First-principles data

## CdZnSeTe (space group R3m, No. 160), -0.8% biaxial strain in the (0001) plane
Stillinger-Weber (force field) results
energy relative to the unstrained cell: 1.145 meV/atom
mean in-plane stress, positive in tension: -0.816 GPa

## perovskite-type RbNbO3 (space group Amm2), -3% biaxial strain in the (001) plane
DFT-PBEsol results
energy relative to the unstrained cell: 26.75 meV/atom
mean in-plane stress, positive in tension: -10.71 GPa

## Ge₃Si₃N₈ (space group P-6, No. 174), +3% biaxial strain in the (0001) plane, other dimensions held
PET-MAD-S 1.6+D3(BJ) (machine-learned potential) results
energy relative to the unstrained cell: 31.10 meV/atom
mean in-plane stress, positive in tension: 14.10 GPa

## Co₃Sn₃Si (space group Cm, No. 8), -1% biaxial strain in the (001) plane
PET-OMAD-S (machine-learned potential) results
energy relative to the unstrained cell: 1.859 meV/atom
mean in-plane stress, positive in tension: -1.881 GPa